## TiMoN (I41md), +2.4% strain applied along the [100] axis
DFT (PBEsol) results
unit cell dimension c: 8.024 Å
volumetric mass density: 7.313 g/cm^3
mean nearest-neighbour distance: 2.035 Å
minimum distance from N to its nearest neighbors: 2.018 Å
longest center-to-vertex distance in the N coordination polyhedron: 2.148 Å
mean strain normal to the load axis: -0.676 %